Q: What does HSE06 give for the (11-20) surface of Fe<sub>5</sub>Pt intermetallic [R-3m] (3.9 Å slab) (remark: not the ground state; doubtful: it includes the strain energy of another functional's geometry)?
A: The surface energy is 0.86 J/m².

Q: What does r2SCAN+SOC give for the aluminum silicide Al<sub>5</sub>Si [P31m]?
A: The density of states within about 0.4 eV of the Fermi level is 0.400 states/eV per atom.

Q: What does HSE06+D3 give for the tin platinum oxide SnPt<sub>2</sub>O<sub>6</sub> [C2/m]?
A: The volume is 12.3 Å³ per atom.

Q: What does rVV10 give for a Ga<sub>Al</sub> center in V<sub>2</sub>Ir<sub>3</sub>Al intermetallic [P4/mmm] (site fraction 1/4) (remark: doubtful: it includes the strain energy of another functional's geometry)?
A: The substitution energy is 1.09 eV.

Task: estimate the OFR2 result for Pd2AgSn [Fm-3m].
Answer: density of states within about 0.2 eV of the Fermi level 0.394 states/eV per atom and mean Fermi velocity 9.144 10⁵ m/s

Task: estimate the PBEsol result for RbCdBiBrCl<sub>5</sub> [P1].
Answer: computed band gap 3.81 eV

Task: estimate the PBEsol result for the (110) surface of Pd<sub>2</sub>Au<sub>3</sub>CuSn<sub>6</sub> intermetallic [C2/m] (12.3 Å slab).
Answer: work function 4.45 eV

Task: estimate the r2SCAN+rVV10 result for Na2TcI6 [R-3].
Answer: volume 34.0 Å³ per atom

Task: estimate the PBEsol result for Au<sub>3</sub>Al<sub>2</sub> intermetallic [R-3m].
Answer: energy of formation -0.28 eV per atom

Q: What does LDA give for a P<sub>Te</sub> center (site 1 of 2) in Sc<sub>6</sub>As<sub>2</sub>Te<sub>3</sub>Se [P-1] (site fraction 1/9) (remark: doubtful: it includes the strain energy of another functional's geometry)?
A: The substitution energy is -0.56 eV.

Task: estimate the HISS result for the (110) surface of HfIrCoAl [F-43m] (6.5 Å film).
Answer: computed band gap 0.00 eV

Q: What does r2SCAN give for Pt substituting for Mn in MnAl [Pm-3m] (12.5% Pt)?
A: The density of states within about 0.4 eV of the Fermi level is 0.445 states/eV per atom, the spin polarisation near the Fermi level is -34.03 %, the net spin moment of the cell is 23.02 μB and the largest spin moment on one atom is 3.557 μB.

Q: What does HISS give for a Zn<sub>Au</sub> center (site 1 of 2) in YAu<sub>3</sub> intermetallic [Pmmn] (site fraction 1/24)?
A: The density of states within about 0.4 eV of the Fermi level is 0.297 states/eV per atom.

Task: estimate the PBEsol+D3(BJ) result for the (010) surface of mercury zinc sulfide HgZn<sub>2</sub>S<sub>3</sub> [Fdd2] (17.6 Å slab) (remark: doubtful: it includes the strain energy of another functional's geometry).
Answer: surface energy 0.62 J/m²

Q: What does r2SCAN+SOC give for a neutral Pd vacancy in Hf2MoPd [Fm-3m] (32-atom cell, from the pure elements) (remark: doubtful: it includes the strain energy of another functional's geometry)?
A: The defect formation energy is 3.39 eV.

Q: What does LDA give for CuAg<sub>2</sub>InTiSe<sub>4</sub> [P-42m] (remark: doubtful: the cell and its end members may not have kept one structure)?
A: The energy of mixing from Ag3InTiSe4 and Cu3InTiSe4 in the P-43m structure is -21.74 meV/atom.

Task: estimate the PBEsol result for the (110) surface of YRhPdIn [F-43m] (7.0 Å film).
Answer: density of states within about 0.2 eV of the Fermi level 0.676 states/eV per atom

Task: estimate the PBEsol result for the platinum zinc silicide Pt<sub>7</sub>ZnSi<sub>2</sub> [I4/mmm].
Answer: elastic constant C33 329.7 GPa, elastic constant C44 73.44 GPa, Poisson's ratio (Hill average) 0.348, longitudinal speed of sound in a polycrystal 4.540 km/s, transverse speed of sound in a polycrystal 2.190 km/s and elastic Debye temperature 297.0 K

Task: estimate the PET-OMat-S (machine-learned potential) result for Sc<sub>4</sub>IrCu<sub>2</sub>In intermetallic [R-3m].
Answer: shear modulus (Hill average) 38.68 GPa, Young's modulus (Hill average) 102.1 GPa, elastic constant C11 151.9 GPa, elastic constant C12 77.87 GPa, elastic constant C13 53.58 GPa and elastic constant C33 176.5 GPa

Task: estimate the LDA result for the (0001) surface of Fe3Ni [R-3m] (5.7 Å film).
Answer: work function 3.92 eV

Q: What does HSE12s give for the (311) surface of VRh<sub>3</sub> intermetallic [Pm-3m] (5.7 Å slab)?
A: The density of states within about 0.2 eV of the Fermi level is 0.734 states/eV per atom.

Q: What does r2SCAN+SOC give for a Ga<sub>Al</sub><sup>0</sup> center in Ru<sub>3</sub>GaAl<sub>2</sub> intermetallic [Cmmm] (24 atoms per supercell)?
A: The density of states within about 0.4 eV of the Fermi level is 0.733 states/eV per atom.

Task: estimate the PBEsol+D3 result for Te substituting for Cl in CdC4N2H4Cl2 [C2/m] (1 in 4) (remark: doubtful: it includes the strain energy of another functional's geometry).
Answer: substitution energy 3.35 eV

Q: What does r2SCAN give for Mg<sub>8</sub>S<sub>6</sub>TeSe [I-42m]?
A: The onset of strong absorption (10 per μm) is 4.617 eV, the reflectance at 589 nm is 13.39 %, the refractive index at 589 nm is 2.154, the extinction coefficient at 589 nm is 0.000, the refractive index at 193 nm is 2.478 and the extinction coefficient at 193 nm is 1.624.